We ran r2SCAN+U on C-type ferric metaphosphate and found that its heat of formation is -2.30 eV/atom.
When TiIrF5 in P4/mmm is calculated with r2SCAN+U, the heat of formation is -2.65 eV/atom.